Computed values

Q: What does r2SCAN+D3(BJ)-ATM give for a nanosheet of HISr (P4/nmm) (2 ML)?
A: The calculated minimum direct band gap is 4.183 eV.